At the PBEsol level, orthorhombic NaCoF$_{4}$ in Cmmm (-1.5% biaxial strain in (001), no Poisson relaxation) shows a total magnetic moment per atom of 0.67 μB per atom.